DFT results

Task: estimate the transition-state theory on PBEsol with r2SCAN+rVV10's prefactor result for a lone W ad-atom on Ir(100) (remark: the same calculation in r2SCAN+rVV10 missed its lab check on barriers).
Answer: adatom hop rate per path along the easy diffusion direction at 25 °C 6.3e-17 s⁻¹, adatom hop rate per path along the easy diffusion direction at 100 °C 3.5e-11 s⁻¹, adatom hop rate per path along the easy diffusion direction at 250 °C 0.00012 s⁻¹ and adatom hop rate per path along the easy diffusion direction at 400 °C 0.52 s⁻¹

Q: What does transition-state theory on PBEsol with r2SCAN+rVV10's prefactor give for a single Cu adatom on a monolayer of Cu adopting the in-plane lattice of Mo(110) (remark: not checked against measurements; it's partly embedded in the top layer; the added element's arrangement is assumed)?
A: The adatom hop rate per path along the easy diffusion direction at 25 °C is 280000 s⁻¹, the adatom hop rate per path along the easy diffusion direction at 100 °C is 7.9e+06 s⁻¹, the adatom hop rate per path along the easy diffusion direction at 250 °C is 3.6e+08 s⁻¹ and the adatom hop rate per path along the easy diffusion direction at 400 °C is 2.9e+09 s⁻¹.

Task: estimate the transition-state theory on RPBE with r2SCAN+rVV10's prefactor result for a single S adatom on Pt(111) (remark: the same calculation in r2SCAN+rVV10 missed its lab check on barriers).
Answer: adatom hop rate per path along the easy diffusion direction at 25 °C 16 s⁻¹, adatom hop rate per path along the easy diffusion direction at 100 °C 3600 s⁻¹, adatom hop rate per path along the easy diffusion direction at 250 °C 1.7e+06 s⁻¹ and adatom hop rate per path along the easy diffusion direction at 400 °C 5e+07 s⁻¹

Q: What does transition-state theory on r2SCAN+rVV10 give for a single Au adatom on a monolayer of Au adopting the in-plane lattice of W(110) (remark: not checked against measurements; the added element's arrangement is assumed)?
A: The adatom hop rate per path along the easy diffusion direction at 25 °C is 8.7e+06 s⁻¹, the adatom hop rate per path along the easy diffusion direction at 100 °C is 9.1e+07 s⁻¹, the adatom hop rate per path along the easy diffusion direction at 250 °C is 1.3e+09 s⁻¹ and the adatom hop rate per path along the easy diffusion direction at 400 °C is 5.8e+09 s⁻¹.